Calculated properties

PET-MAD-S 1.6 (machine-learned potential) gives Hg2Zn4S5Se (space group R3m) a formation energy of -0.71 eV per atom.